Calculated properties

When PbCdSTe (space group R3m) (-1.5% biaxial strain in the (0001) plane) is calculated with HSE06, the computed band gap is 0.54 eV.
We ran HSE12+SOC on NiCoGeSi<sub>3</sub> (space group R3m) and found that its density of states within about 0.2 eV of the Fermi level is 0.140 states/eV per atom.
We ran PBEsol on Ca<sub>5</sub>P<sub>8</sub> (space group C2/m) (+2% biaxial strain parallel to (001), zero out-of-plane strain) and found that its computed band gap is 1.06 eV.
We ran r²SCAN on CoTa (space group P4/nmm) (remark: doubtful: a missing or small moment may come from starting with too little spin, or none) and found that its density of states within about 0.2 eV of the Fermi level is 1.229 states/eV per atom and its mean Fermi velocity is 2.646 10⁵ m/s.